compound & case & method & remark & C 1s core ionization energy (relative to the vacuum level of the surface with no adsorbate, calibrated using one experimental peak) [eV] \\
\hline
dried amorphous SiO2 surface with strained, exposed Si and a free OH density of 1.4 nm⁻² & C atom (bonded to H, 2 C and Co; one of 5 alike) of intact adsorbed CoCp(CO)2, adsorption density 0.69 nm⁻² & PBEsol ΔSCF on r²SCAN+rVV10 geometries & its lab check passed, but had no case like this; one small patch, and a learned potential made the glass; the surface is metastable, as it has a lower form; at best metastable, as a reacted form is lower & 291.77 \\